Simulation summary

Within DFT-PBEsol, CsAgC2 [P4/mmm] is found to have a theoretical VBM–CBM gap of 2.2 eV.